clean TiN(100) surface, reaction [C4H10O3P]* + Ru(dmbd)(CO)3 → [C4H10O3P]Ru(dmbd)(CO)2* + CO (Ru(dmbd)(CO)3 = tricarbonyl(2,3-dimethylbutadiene)ruthenium) at a full inhibitor layer of butylphosphonic acid (bound by BuPO3H2 → PC4H10O3* + ½ H2; 5.6 per nm²), 1.78 nm² surface unit cell, gas-phase pressure of 10 Pa | transition-state theory on rev-vdW-DF2//r2SCAN+rVV10 (remark: not checked against measurements; from a constrained structure, not a true saddle; the final products' energy is unknown; with estimated vibrations) | log10 of the net rate per site in s⁻¹ at 150 °C, for this reaction in the absence of competing ones -90.7 | log10 of the net rate per site in s⁻¹ at 250 °C, for this reaction in the absence of competing ones -74.0 | log10 of the net rate per site in s⁻¹ at 350 °C, for this reaction in the absence of competing ones -62.7
β-Si3N4(0001) with 6.0 OH/nm² and 6.0 NH/nm², reaction OH* + AcOH → OAc* + H2O (AcOH = acetic acid), 1.50 nm² surface unit cell, gas-phase pressure of 10 Pa | transition-state theory on optB88-vdW//r2SCAN+rVV10 (remark: r2SCAN+rVV10 missed its lab check on sticking probabilities; the slab has a lower form) | log10 of the net rate per site in s⁻¹ at 150 °C, for this reaction in the absence of competing ones -11.7 | log10 of the net rate per site in s⁻¹ at 250 °C, for this reaction in the absence of competing ones -9.7 | log10 of the net rate per site in s⁻¹ at 350 °C, for this reaction in the absence of competing ones -8.2 | log10 of the net rate per site in s⁻¹ at 450 °C, for this reaction in the absence of competing ones -7.2
bare Cu(111) slab, reaction C2H5O* + H2 → EtOH + H* at a full inhibitor layer of ethanol (bound by EtOH → C2H5O* + ½ H2; 4.7 per nm²), 1.48 nm² surface unit cell, gas-phase pressure of 10 Pa | transition-state theory on rev-vdW-DF2//r2SCAN+rVV10 (remark: r2SCAN+rVV10 missed its lab check on layers' densities and losses) | log10 of the net rate per site in s⁻¹ at 150 °C, for this reaction in the absence of competing ones -2.9 | log10 of the net rate per site in s⁻¹ at 250 °C, for this reaction in the absence of competing ones -1.8 | log10 of the net rate per site in s⁻¹ at 350 °C, for this reaction in the absence of competing ones -1.1 | log10 of the net rate per site in s⁻¹ at 450 °C, for this reaction in the absence of competing ones -0.5
bare C54-TiSi2(001) slab, reaction SiMe2(NMe2)2 → C6H17N2Si* + H* (by C-H scission; SiMe2(NMe2)2 = bis(dimethylamino)dimethylsilane), 1.57 nm² surface unit cell, gas-phase pressure of 10 Pa | transition-state theory on optB88-vdW//r2SCAN+rVV10 (remark: r2SCAN+rVV10 missed its lab check on sticking probabilities; assumes that the H is carried off; other bonds change too; the slab has a lower form) | log10 of the net rate per site in s⁻¹ at 150 °C, for this reaction in the absence of competing ones 1.6 | log10 of the net rate per site in s⁻¹ at 250 °C, for this reaction in the absence of competing ones 0.7 | log10 of the net rate per site in s⁻¹ at 350 °C, for this reaction in the absence of competing ones 0.0 | log10 of the net rate per site in s⁻¹ at 450 °C, for this reaction in the absence of competing ones -0.4